First-principles data

crystal  symmetry  case  method  remark  result
CH adsorbed on Co/Si-terminated CoSi(100) precovered with 13.7 Si per nm²  -  1.17 nm² cell  rev-vdW-DF2  this method missed its lab check on clean surfaces  formation energy (reference species: CH₄(g), H₂(g)) 1.00 eV; coverage-induced change in adsorption energy from the clean surface (positive if weaker) -0.26 eV
electron-impact polar dissociation of AsCl gas to Cl⁻ + As⁺  -  -  B2GP-PLYP-D3(BJ)//ωB97X-D3(BJ)  not checked against measurements; an atom's spin-orbit lowering may be too small  thermochemical threshold Eth(0 K) 9.25 eV
amorphous In-Ga-Zn oxide (In:Ga:Zn = 1:4:1)  -  In atom (neighbours O at 2.04, 2.08, 2.09, 2.13 and 2.16 Å; nearest metal Ga at 2.89 Å; 4.88 Å from the defect) at an O vacancy (charge +1; the missing O was bonded to 1 In, 1 Ga and 1 Zn; nearest metals Ga at 1.7 Å, In at 2.0 Å, Zn at 2.5 Å, Ga at 3.2 Å and Ga at 3.5 Å)  LAK on r²SCAN geometries  not checked against measurements; a learned potential made the glass; the isotropic part lacks core polarization; this form is never the stable one in HSE06  ¹¹⁵In isotropic hyperfine coupling constant 44.8 MHz; ¹¹⁵In hyperfine coupling tensor principal component (smallest in magnitude) 42.5 MHz; ¹¹⁵In hyperfine coupling tensor principal component (intermediate in magnitude) 43.1 MHz; principal ¹¹⁵In hyperfine coupling constant of greatest magnitude 48.7 MHz
amorphous Ga-Zn mixed oxide with a molar Ga-to-Zn ratio of 5:1  -  O atom (neighbours Ga at 1.77 Å (which has 3 O), Ga at 1.89 Å (5 O); 2.58 Å from the defect) at an O vacancy holding one H (charge 0; as H on metal; the missing O was bonded to 3 Ga; nearest metals Ga at 1.7 Å, Ga at 1.8 Å, Ga at 2.4 Å, Ga at 3.4 Å and Ga at 3.7 Å)  DFT-r2SCAN  not checked against measurements; a learned potential made the glass; this form is never the stable one in HSE06  isotropic component of the ¹⁷O hyperfine tensor -25.4 MHz; ¹⁷O HFC tensor principal value of least magnitude -0.7 MHz; ¹⁷O hyperfine tensor eigenvalue of second-largest magnitude -1.7 MHz; principal ¹⁷O hyperfine coupling constant of largest magnitude -74.0 MHz
low-cristobalite SiO₂(101) surface with 4.9 F per 100 Å²  -  etch step (*O)3SiF + H2O(g) → (*O)2SiF(OH) + *OH (H2O breaking the Si-O back bond), A_cell = 1.63 nm²  r²SCAN+rVV10  -  bond length d_Si–O in the product for the bond formed in the reaction 1.63 Å; bond length d_O–H in the product for the bond formed in the reaction 0.97 Å
orthorhombic nickel monosilicide  Pnma  point defect In_Ni, element-rich limits at μi = μi(pure element) or where a vacancy formation energy reaches zero, other compounds neglected  DFT-r2SCAN  not checked against measurements  heat of solution of bulk indium at the Ni-rich limit 4.04 eV; heat of solution of bulk indium at the Si-rich limit 3.09 eV
Y,Ge-codoped polar orthorhombic (Pca2_1) Hf₀.₅Zr₀.₅O₂ with Y on 12.5% and Ge on 6.25% of the cation sites and compensating vacancies on 3.12% of the O sites  -  no applied stress, random alloy modelled by one Hf₁₃Zr₁₃Y₄Ge₂O₆₂ SQS, single-domain, axis convention: 1 the longest axis, 3 parallel to P on the fluorite-referenced branch  DFT-HSE06  not checked against measurements  d31 piezoelectric coefficient -2.7 pm/V; d32 piezoelectric coefficient -1.2 pm/V; d15 piezoelectric coefficient 0.1 pm/V; d24 piezoelectric coefficient 10.8 pm/V
loss of one Cl atom from adsorbed Al(C₂H₅)₃Cl to the Al/Ni-terminated NiAl(110) surface, leaving Al(C₂H₅)₃* and Cl*  -  -  harmonic transition-state theory on optB88-vdW//rev-vdW-DF2  the same calculation in rev-vdW-DF2 missed its lab check on barriers; only an estimate, as no saddle converged  log10 of the rate constant of the forward reaction in s⁻¹ at 200 °C 9.2; log10 of the rate constant of the forward reaction in s⁻¹ at 300 °C 10.0; log10 of the rate constant of the forward reaction in s⁻¹ at 400 °C 10.6; log10 of the reverse rate coefficient in s⁻¹ per surface site at 300 °C, for unit coverages of the reacting species 9.6
the reaction CH3OH* → CH3O* + H* on Mo(110) precovered with 10.7 F per nm²  -  1.12 nm² cell  rev-vdW-DF2  this method missed its lab check on clean surfaces' barriers; the layer has a lower arrangement that the search missed; the barrier may be too high, as the path starts above the reactants' lowest state; counts from the reactant's rearranged layer; the top may be too high, as its layer is in a higher form than the reactant's  reverse activation barrier from the separately adsorbed products 1.98 eV; ΔEa,app (covered − clean), with gas-phase reference states 0.31 eV
isolated N⁰–Br⁰ atom pair  -  lowest-energy state found, separate α and β spatial orbitals  scalar-relativistic r²SCAN  -  ⟨S**2⟩ at r = 0.125 Å 2.00; ⟨S**2⟩ at r = 0.15 Å 2.00; ⟨S**2⟩ at r = 0.2 Å 0.00; ⟨S**2⟩ at r = 0.25 Å 0.00; ⟨S**2⟩ at r = 0.3 Å 2.38; ⟨S**2⟩ at r = 0.35 Å 2.20
hexagonal CaCu₅  P6/mmm  monocrystalline with (101̄1) top facet, current flow along [1̄21̄0], zero surface specularity  r²SCAN + a Boltzmann size-effect model  not checked against measurements; its bulk resistivity comes from a calculation that missed its lab check  electrical resistivity as a 5 nm thin film at 295 K 18.1 μΩ cm; electrical resistivity as a 10 nm thin film at 295 K 12.9 μΩ cm; electrical resistivity as a 20 nm thin film at 295 K 10.1 μΩ cm
Cu at the Σ9 (114)[1-10] symmetric tilt grain boundary in fcc Rh  -  substituting on the most open Rh site, one solute atom per 1.23 nm²  DFT-r2SCAN  this method missed its lab check  impurity segregation energy with respect to the substitutional position in bulk Rh (negative = attractive) -0.17 eV
the gas-phase abstraction SiBr4 + H → SiBr3 + HBr  -  -  r²SCAN-D4//ωB97X-D3(BJ)  -  heat of reaction ΔH at 298 K -6.9 kJ/mol
adsorbate-free W(110)  -  N atom (in C6H17N3Si; bonded to 2 C and Si) of reacted SiH(NMe2)3 (split into C6H18N3Si (on W) and H (on W)), surface coverage 0.88 nm⁻²  RPBE ΔSCF on r²SCAN+rVV10 geometries  not checked against measurements; other products may be lower; the hole is probably overscreened in this small cell  N 1s core-level shift relative to N bonded to 2 C and Si in gas-phase SiH(NMe2)3, with the work function of the adsorbate-free surface added -0.45 eV
structural model 2 of SiO₂ on (001)-oriented Si  -  O atom (bonded to 3 Si at 1.77 to 1.80 Å; 1.8 Å from the defect's centre; 0.1 Å into the amorphous SiO2 from the interface) at a Si dangling bond (backed by three O) (charge +1; 1.5 Å into the amorphous SiO2 from the interface) in a stack  r²SCAN ΔSCF on HSE06 geometries  atoms' shifts narrowly missed their lab check; one small model of the interface  O 1s core-electron binding energy shift (ΔCEBE), zeroed at the interior average of the amorphous SiO₂ film without the defect 1.24 eV
melt-quenched amorphous InGaZnO₄ (quench rate 3 K/ps)  -  Ga atom (bonded to 5 O; 2.85 Å from the defect) at an O vacancy holding two H (charge +2; as one H on metal and a hydroxyl; the missing O was bonded to 1 In, 1 Ga and 2 Zn; nearest metals Ga at 1.9 Å, Zn at 2.1 Å, Zn at 2.5 Å, In at 2.6 Å and Ga at 3.5 Å)  DFT-r2SCAN  such values missed their lab check; a learned potential made the glass; includes a lasting rearrangement of the glass  ⁷¹Ga quadrupolar coupling constant C_Q 20.6 MHz; electric field gradient asymmetry parameter 0.45
gaseous La(OMe)3  -  name: trimethoxolanthanum  ωB97X-D3(BJ)  -  central atom–ligand distance d(La–O) 2.192 Å; O–La–O angle 117 deg
monoclinic (P21/c) ZrO2 with La on 12.5% of the cation sites and compensating vacancies on 3.12% of the O sites, with the dopants clustered on neighbouring sites  -  stress-free, Zr28La4O62 cell  r²SCAN+rVV10  not checked against measurements; a more distorted form of the stress-free monoclinic phase is lower  min(apc, bpc, cpc) 5.203 Å; bpc (apc ≤ bpc ≤ cpc) 5.252 Å; longest pseudocubic lattice parameter 5.383 Å
cubic gallium monoarsenide  F4̄3m  Mn_Ga at the (111) CTB, rotational twin, charge state -1  HSE06 on r²SCAN geometries  not checked against measurements  dopant segregation energy at the site closest to the fault plane, taken from the side of the polar fault with the lower dopant energy, negative values meaning segregation is favored -0.022 eV
thermal ALD cycle WCl₅ → purge → SiH₃N(CH₃)₂ → purge for WSi₂ on Si-terminated WSi₂(112) of the tetragonal phase  -  doses: 10 Pa for 2 s then 100 Pa for 10 s, with 5 s purges  a mean-field microkinetic model on RPBE//rev-vdW-DF2 (worse than guessing on published processes)  this model missed its lab check; some by-products' volatility is assumed; saturation is unsure, as dense layers rebuild the surface; no growth of WSi2; that may be false, as this functional puts deposition too far uphill; not yet steady  net Si gain per ALD cycle at a substrate temperature of 100 °C -0.012 atoms/nm²; net W gain per ALD cycle at a substrate temperature of 100 °C 0.00 atoms/nm²; net Si gain per ALD cycle at a substrate temperature of 200 °C -0.076 atoms/nm²; net W gain per ALD cycle at a substrate temperature of 200 °C 0.035 atoms/nm²
interstitial O in non-crystalline In-Ga oxide of metal ratio In:Ga = 2:1  -  site relaxing to a peroxide at q = 0, d(O–In) = 2.12, 2.19 Å on the first O and 2.22, 2.25, 2.35 Å on the second  DFT-HSE06  a learned potential made the glass; not checked against measurements, and a related check on crystals missed; a single hole may be bound too weakly; one site in one model  effective electron–electron correlation energy U -1.40 eV
tetragonal (P42/nmc) ZrO2 with Gd on 6.25% of the cation sites and compensating vacancies on 1.56% of the O sites  -  clamped to the polar phase's (111) plane at +2% biaxial strain, in its own lowest orientation, one quasi-random Zr30Gd2O63 cell  DFT-r2SCAN  not checked against measurements; the tetragonal cell is distorted, and is tetragonal only on average  mean high-frequency relative permittivity 4.96
α-aluminum(III) oxide  R3̄c  Hᵢ-Hᵢ associate, charge +2, atom: O with 1 H at 0.99 Å and 3 Al at 1.90 to 2.03 Å, 1.0 Å from the defect  r²SCAN ΔSCF  such values missed their lab check  O 1s core-level shift relative to the perfect crystal 2.48 eV; initial-state term of ΔEB(O 1s) (defective minus perfect crystal) 2.18 eV; screening contribution to the O 1s binding-energy shift with respect to the pristine crystal 0.30 eV
gas-phase dissociative ionization e⁻ + RhMeF → RhMe + F⁺ + 2 e⁻  -  -  ωB97M-V//ωB97X-D3(BJ)  not checked against measurements; a ground state's spin is unsure  thermochemical threshold Eth(0 K) 21.31 eV